Calculated properties

At the DFT-r2SCAN level, the (11-20) surface of V2CSn MAX phase in P63/mmc (4.6 Å film) shows a surface energy of 2.1 J/m2.